Relaxed structures from a DFT study of the reaction ScCp3* → ScCp2* + (Cp)* on Al/Sc-terminated Al3Sc(111) precovered with 6.9 H per nm²

They can include metastable forms and reference structures, such as a clean host or a free molecule. Learned potentials proposed many of the starting structures, and made any amorphous part.

A slab (Al84H14Sc28), relaxed in rev-vdW-DF2 with the first 56 atoms held:
126
Lattice="15.3199 0 0 -7.66 13.2674 0 0 0 27.5" pbc="T T F"
Sc 0 0 6
Al 7.66 0 6
Al 2.736 0.948 6
Al 10.396 0.948 6
Sc 5.471 1.895 6
Al 13.131 1.895 6
Al 0.547 2.843 6
Al 8.207 2.843 6
Al 3.283 3.791 6
Sc 10.943 3.791 6
Al -1.641 4.738 6
Al 6.019 4.738 6
Sc 1.094 5.686 6
Al 8.754 5.686 6
Al -3.83 6.634 6
Al 3.83 6.634 6
Al -1.094 7.581 6
Sc 6.566 7.581 6
Al 1.641 8.529 6
Al 9.301 8.529 6
Sc -3.283 9.477 6
Al 4.377 9.477 6
Al -0.547 10.424 6
Al 7.113 10.424 6
Al -5.471 11.372 6
Sc 2.189 11.372 6
Al -2.736 12.32 6
Al 4.924 12.32 6
Al 6.019 0.316 8.364
Al 13.678 0.316 8.364
Al 1.094 1.264 8.364
Sc 8.754 1.264 8.364
Al 3.83 2.211 8.364
Al 11.49 2.211 8.364
Sc -1.094 3.159 8.364
Al 6.566 3.159 8.364
Al 1.641 4.107 8.364
Al 9.301 4.107 8.364
Sc 4.377 5.054 8.364
Al 12.037 5.054 8.364
Al -0.547 6.002 8.364
Al 7.113 6.002 8.364
Al 2.189 6.95 8.364
Sc 9.848 6.95 8.364
Al -2.736 7.897 8.364
Al 4.924 7.897 8.364
Sc 0 8.845 8.364
Al 7.66 8.845 8.364
Al -4.924 9.793 8.364
Al 2.736 9.793 8.364
Al -2.189 10.74 8.364
Sc 5.471 10.74 8.364
Al 0.547 11.688 8.364
Al 8.207 11.688 8.364
Sc -4.377 12.636 8.364
Al 3.283 12.636 8.364
Al 4.392 0.643 10.741
Sc 12.032 0.628 10.735
Al -0.545 1.573 10.732
Sc 2.191 2.522 10.725
Al 4.926 3.473 10.738
Al 12.584 3.471 10.735
Sc 7.65 4.418 10.722
Al 0.025 4.454 10.73
Al 10.4 5.342 10.735
Sc -2.191 6.321 10.718
Al 5.48 6.342 10.743
Al -4.358 8.232 10.74
Sc 3.28 8.227 10.727
Al 1.083 10.104 10.735
Sc 8.752 10.102 10.716
Sc -1.093 12.004 10.727
Al -6.04 12.949 10.737
Al 7.135 1.578 10.804
Al 9.853 2.511 10.768
Al 2.74 5.396 10.767
Al 8.223 7.247 10.776
Al 0.559 7.282 10.764
Al -1.647 9.18 10.769
Al 6.014 9.186 10.808
Al 3.851 11.048 10.762
Al -3.838 11.085 10.812
Al 6.551 12.007 10.77
Al 1.622 12.972 10.76
Sc -0.007 0.049 13.128
Sc 5.439 1.944 13.135
Al 13.18 1.941 13.126
Al 0.516 2.874 13.102
Al 3.292 3.841 13.101
Sc 10.994 3.777 13.126
Al -1.61 4.726 13.095
Sc 1.094 5.708 13.131
Al 11.439 6.623 13.121
Al -1.064 7.627 13.103
Sc 6.603 7.567 13.135
Al 9.323 8.47 13.115
Sc -3.288 9.465 13.144
Sc 2.185 11.376 13.064
Al 2.757 0.876 13.16
Al 10.343 0.91 13.227
Al 8.25 2.815 13.205
Al 5.946 4.776 13.151
Al 8.794 5.625 13.171
Al 3.868 6.653 13.209
Al 1.622 8.594 13.239
Al -0.499 10.425 13.237
Al 7.088 10.464 13.194
Al -5.515 11.384 13.174
Al 4.893 12.27 13.224
Al -2.755 12.36 13.209
Al 7.647 0 13.271
Al 4.373 9.48 13.278
H 13.559 0.42 14.137
H 1.188 1.411 14.136
H 11.635 2.11 14.138
H 3.658 2.286 14.135
H 6.583 3.335 14.14
H 1.696 3.992 14.133
H 12.19 5.135 14.135
H 7.162 5.864 14.144
H -0.687 6.05 14.133
H -2.689 7.741 14.134
H 7.833 8.874 14.137
H -5.063 9.777 14.146
H 2.248 7.055 14.166
H -2.132 10.829 14.162
